When In$_{2}$Ge$_{3}$Sb$_{2}$ in P3, trigonal is calculated with r2SCAN+rVV10, the net magnetization is 0.0 μB per atom.
We ran r2SCAN+rVV10 on Bi2Sb2Te3 in R-3m and found that its net magnetization is 0.0 μB per atom.
We ran r2SCAN+U on LiMgZnCoMn$_{2}$O$_{8}$ in P2$_{1}$2$_{1}$2$_{1}$, orthorhombic (remark: the magnetic order is undecided) and found that its net magnetization is 0.0 μB per atom.
When CoGeNS$_{2}$ in Pmm2, orthorhombic is calculated with r2SCAN+rVV10, the net magnetization is 0.0 μB per atom.
We ran r2SCAN+rVV10 on AlPO$_{4}$ in C2, monoclinic and found that its net magnetization is 0.0 μB per atom.
When Zn$_{4}$HfN$_{4}$ in P2/c, monoclinic is calculated with r²SCAN, the net magnetization is 0.0 μB per atom.
When LaHfFe$_{2}$ in Pmmn, orthorhombic is calculated with r²SCAN, the net magnetization is 0.0 μB per atom.
We ran r2SCAN+U on HfMoO$_{4}$ in P2$_{1}$/c, monoclinic and found that its net magnetization is 0.0 μB per atom.
When SbB$_{2}$O$_{3}$F$_{3}$ in P2$_{1}$, monoclinic is calculated with r2SCAN+rVV10, the net magnetization is 0.0 μB per atom.
When HfRu2Te6 in Pc is calculated with r2SCAN+rVV10, the net magnetization is 0.0 μB per atom.
We ran GGA-PBEsol on MnFe in Pnma, orthorhombic and found that its net magnetization is 0.0 μB per atom.
When VPdCuP$_{2}$ in Pnma, orthorhombic is calculated with r2SCAN+rVV10 (remark: the magnetic order is undecided), the net magnetization is 0.0 μB per atom.
When WSe$_{3}$ in Immm, orthorhombic is calculated with r2SCAN+rVV10, the net magnetization is 0.0 μB per atom.
We ran r²SCAN on Sc3VC4 in Immm and found that its net magnetization is 0.0 μB per atom.
We ran r2SCAN+rVV10 on BaTaNS2 in P4mm and found that its net magnetization is 0.0 μB per atom.
When YScTe$_{3}$ in Cmcm, orthorhombic is calculated with r2SCAN+rVV10, the net magnetization is 0.0 μB per atom.
When Bi$_{2}$SbTe$_{5}$ in R-3m, rhombohedral is calculated with r2SCAN+rVV10 (remark: the magnetic order is undecided), the net magnetization is 0.1 μB per atom.
When NaSr$_{6}$BiPo$_{6}$Te$_{2}$ in Fm-3m, cubic is calculated with r2SCAN+rVV10, the net magnetization is 0.0 μB per atom.
When MnCoB in Pnma, orthorhombic is calculated with r²SCAN, the net magnetization is 1.5 μB per atom.
When AgSbO3 in C2/m is calculated with r2SCANh, the net magnetization is 0.0 μB per atom.
We ran r2SCAN+U on NiAlTaO$_{4}$(O$_{2}$) in P2$_{1}$, monoclinic and found that its net magnetization is 0.0 μB per atom.
We ran r2SCAN+rVV10 on CuSc2Te2F4 in P21/c and found that its net magnetization is 0.0 μB per atom.
When SrMnGe in P4/mmm is calculated with r²SCAN, the net magnetization is 0.0 μB per atom.
We ran r²SCAN on CrNiSi$_{2}$ in Pnnm, orthorhombic and found that its net magnetization is 0.0 μB per atom.